Simulation summary

Task: estimate the r2SCAN result for a normal Si–Si bond in the vicinity of the Si0.75Ge0.25(001)/SiO2 interface (Si0.75Ge0.25 at the in-plane lattice constant of Si) (1.5 Å deep in Si0.75Ge0.25 from interface 1, site coordinated by 1 O and 3 Si) (remark: one site in one model; one charge is only metastable; the same calculation in HSE06 missed its lab check).
Answer: +2/0 trap level above the Si0.75Ge0.25 valence band edge -1.05 eV